Computed values

When KSeO2F (No. 11) (-0.8% [100] uniaxial strain) is calculated with G0W0+BSE, the binding energy of the lowest zero-momentum exciton is 2.556 eV, the E_opt (first bright exciton) is 4.574 eV and the BSE refractive index at 589 nm is 1.587.